| formula | symmetry | theory | surface energy [J/m²] |
|---|---|---|---|
| (110)-oriented InCd6Sr2 surface | Cmcm | DFT-r2SCAN | 0.7 |